Simulation summary

According to r2SCAN on HSE06 geometries, B on the N site in zinc-blende boron nitride (charge -1, spin 1/2, about C3v symmetry, nucleus: B with 3 N at 1.57 to 1.59 Å and 1 B at 1.60 Å, 1.6 Å from the atom with the most spin, mean of 3 alike) (remark: in a test radical the isotropic part was over 25% off the all-electron value) has a ¹¹B isotropic HFCC of 3.86 MHz and a ¹¹B anisotropic hyperfine constant b (A∥ = a + 2b) of 3.96 MHz.